When a neutral Pt-on-Ir antisite in YIrPtSi2 in P4/nmm (40-atom cell, from the pure elements) is calculated with r2SCAN+SOC (remark: doubtful: it includes the strain energy of another functional's geometry), the ΔE<sub>f</sub> is 0.18 eV.
When Ge substituting for Sn in Hf4NiSn in P4/mcc (1 in 4) is calculated with hybrid DFT (HSE06), the mean density of states in a window of roughly ±0.4 eV centred on E<sub>F</sub> is 0.706 states/eV per atom.
When the neutral titanium vacancy (VTi) (site 2 of 2) in WTi<sub>3</sub>O<sub>8</sub> (tungsten titanium oxide) in #71 (relative to the pure elements, supercell of 36 atoms) is calculated with rMS-RPBEl (remark: doubtful: it includes the strain energy of another functional's geometry), the ΔE<sub>f</sub> is 3.47 eV.
We ran PET-OMat-S (machine-learned potential) on Al3 Cu1 Ni1 Pd1 Zr3 in #174 and found that its formation energy from the elements is -0.61 eV per atom.
When a nickel-for-iron substitution (NiFe) in Mn-Fe-Co compound MnFeCo<sub>2</sub> in #123 (with 12.5% nickel) is calculated with r2SCAN+rVV10, the mean density of states in a window of roughly ±0.4 eV centred on E<sub>F</sub> is 0.532 states/eV per atom, the spin polarization near E<sub>F</sub> is 2.88 %, the M<sub>tot</sub> per cell is 71.6 μB and the largest on-site spin moment is 3.206 μB.
When KRb3Cl8F4 in I4/mmm is calculated with DFT (LDA) (remark: doubtful: it includes the strain energy of another functional's geometry), the formation energy from the elements is -1.72 eV per atom.
We ran hybrid DFT (HSE06) on the Sc-Cu-Al compound ScCu<sub>2</sub>Al<sub>3</sub> in #191 and found that its mean density of states in a window of roughly ±0.4 eV centred on E<sub>F</sub> is 0.234 states/eV per atom, its arithmetic mean of the Voigt and Reuss shear moduli is 79.32 GPa, its E<sub>VRH</sub> is 190.1 GPa, its C11 is 200.5 GPa, its C12 is 44.59 GPa and its C13 is 58.28 GPa.
We ran MACE-MPA-0 (machine-learned potential) on Co substituting for Pt in Mg6PtIn2 in P31m (1 in 6) and found that its energy of substitution is 2.46 eV.
We ran HSEsol on the (11-20) surface of KClF2 in R-3m (10.8 Å film) (remark: doubtful: it includes the strain energy of another functional's geometry) and found that its surface formation energy is 0.15 J/m^2.
When the (311) surface of L12 TaCo3 in Pm-3m (5.4 Å film) is calculated with optB88-vdW (remark: doubtful: it includes the strain energy of another functional's geometry), the surface formation energy is 3.31 J/m^2.
When Mn substituting for Al in Ta2AlC MAX phase in P63/mmc (12.5% Mn) is calculated with DFT-PBEsol, the mean density of states in a window of roughly ±0.4 eV centred on E<sub>F</sub> is 0.375 states/eV per atom, the spin polarization near E<sub>F</sub> is 0.31 %, the M<sub>tot</sub> per cell is 3.028 μB and the largest on-site spin moment is 3.136 μB.
When Li substituting for B (5-fold site) in MgB4 in Pnma (1 in 32) is calculated with PET-OMAD-S (machine-learned potential), the energy of substitution is 3.18 eV.
When the (110) surface plane of MgLa<sub>2</sub>N<sub>2</sub> (magnesium lanthanum nitride) in #139 (10.6 Å slab) is calculated with DFT (r2SCAN), the surface formation energy is 0.73 J/m^2.
We ran vdW-DF-cx on C1 Ge5 Pb1 Si4 Sn1 in #146 and found that its mean density of states in a window of roughly ±0.4 eV centred on E<sub>F</sub> is 0.195 states/eV per atom.
When a phosphorus-for-tellurium substitution (PTe) in K1 Mg1 Si1 Te4 Tl1 in #23 (1/16 substitution) is calculated with PET-OMat-S (machine-learned potential), the energy of substitution is 1.25 eV.
We ran DFT (r2SCAN) on the (110) surface plane of La-Pt-Au-Ga compound LaPtAuGa<sub>2</sub> in #129 (8.7 Å slab) and found that its surface formation energy is 1.18 J/m^2.
We ran DFT-PBEsol on BaSrSnO<sub>4</sub> (barium strontium tin oxide) in #63 and found that its volume per atom is 15.5 Å3/atom.
We ran BEEF-vdW on the (100) As1 Ba1 Ca1 Cd1 P1 surface in #36 (8.7 Å slab) (remark: doubtful: it includes the strain energy of another functional's geometry) and found that its surface formation energy is 0.82 J/m^2.
When Pb3 S1 Se3 Zn1 in #38 is calculated with DFT (LDA) (remark: doubtful: the gap is so narrow that the bands may be inverted), the hole effective mass (harmonic mean over directions) is 0.123 m_e.
We ran DFT-PBEsol on UNi2As2 in P4/nmm and found that its a is 4.133 Å, its c is 9.027 Å, its mass density is 10.88 g/cm³, its nearest-neighbor distance averaged over all atoms is 2.458 Å and its minimum distance between any two atoms is 2.274 Å.
We ran MACE-MPA-0+D3(BJ) (machine-learned potential) on MgCd<sub>3</sub>Zn<sub>2</sub>S<sub>6</sub> (magnesium cadmium zinc sulfide) in #157 and found that its arithmetic mean of the Voigt and Reuss shear moduli is 18.34 GPa, its E<sub>VRH</sub> is 50.19 GPa, its C11 is 87.81 GPa, its C12 is 53.73 GPa, its C13 is 44.70 GPa and its C33 is 110.1 GPa.
When the (100) ordered ZnS<sub>0.8</sub>Te<sub>0.2</sub> surface in #82 (13.0 Å slab) is calculated with hybrid DFT (HSE06), the electron affinity (EA) is 3.70 eV.
We ran PBEsol+DMFT on a chromium-for-molybdenum substitution (CrMo) in D019 MoIr<sub>3</sub> (1/6 substitution) and found that its maximum dynamically screened moment of a d shell in the paramagnetic state is 0.814 μB and its largest instantaneous d-shell magnetic moment is 2.215 μB.
When V2CdCl6 in C2/m is calculated with rVV10 (remark: not the ground state), the arithmetic mean of the Voigt and Reuss shear moduli is 12.73 GPa, the E<sub>VRH</sub> is 33.03 GPa, the largest on-site spin moment is 2.564 μB and the Poisson's ratio (Hill) is 0.297.
We ran DFT-PBEsol on an antimony-for-molybdenum substitution (SbMo) (site 2 of 3) in Mo3 Se6 Ta1 Te2 in #156 (1/9 substitution) (remark: doubtful: it includes the strain energy of another functional's geometry) and found that its energy of substitution is 3.42 eV.
When a neutral Al vacancy (site 3 of 3) in InAl3P3As in Pmm2 (32-atom cell) is calculated with OFR2 (remark: doubtful: the moment doesn't fit the electron count, so bands are partly filled on this k-mesh), the computed largest spacing between adjacent energy levels near the Fermi level is 1.160 eV and the computed energy gap between occupied and unoccupied states is 0.000 eV.
We ran PET-OMat-S (machine-learned potential) on ordered Sn<sub>2</sub>CdTe<sub>2.5</sub>S<sub>0.5</sub> in #65 and found that its arithmetic mean of the Voigt and Reuss shear moduli is 18.38 GPa, its E<sub>VRH</sub> is 46.39 GPa, its highest phonon frequency at q = 0 for the cell used in the calculation is 210.2 1/cm, its Poisson's ratio (Hill) is 0.262, its longitudinal sound velocity v<sub>l</sub> (polycrystalline) is 3.042 km/s and its transverse wave speed c<sub>T</sub> in a polycrystalline solid is 1.727 km/s.
We ran hybrid DFT (HSE06) on the (110) surface plane of Y-Sc-Cu compound Y<sub>4</sub>ScCu<sub>5</sub> in #123 (4.8 Å slab) (remark: doubtful) and found that its mean density of states in a window of roughly ±0.2 eV centred on E<sub>F</sub> is 0.617 states/eV per atom.
When neutral gold on the palladium site (AuPd) (site 1 of 3) in Pd-Au-In compound Pd<sub>5</sub>AuIn<sub>6</sub> in #10 (supercell of 24 atoms) is calculated with DFT (r2SCAN) (remark: doubtful), the mean density of states in a window of roughly ±0.4 eV centred on E<sub>F</sub> is 0.296 states/eV per atom.
When a niobium-for-molybdenum substitution (NbMo) (site 1 of 2) in α-nickel(II) molybdate (1/4 substitution) is calculated with SCAN+rVV10 (remark: doubtful: it includes the strain energy of another functional's geometry), the energy of substitution is -0.98 eV.
We ran DFT-PBEsol on a beryllium-for-aluminum substitution (BeAl) (site 1 of 2) in ordered Ga<sub>0.25</sub>Al<sub>0.75</sub>As in #25 (1/12 substitution) and found that its computed largest spacing between adjacent energy levels near the Fermi level is 1.295 eV and its computed energy gap between occupied and unoccupied states is 0.000 eV. When undoped Ga0.25Al0.75As (alloy, F-43m) is measured, the band gap is 2.0 eV (300 K, indirect, Schottky barrier photoresponse).
We ran DFT (r2SCAN) on the (110) C-type thulium pyrosilicate surface (5.3 Å slab) (remark: not the ground state) and found that its magnetization M is 0.36 μ_B/atom.